First-principles data

* CsWAsO6 (P312): r²SCAN (remark: without LO-TO splitting) maximum zone-center phonon frequency (no LO-TO splitting) 808 cm⁻¹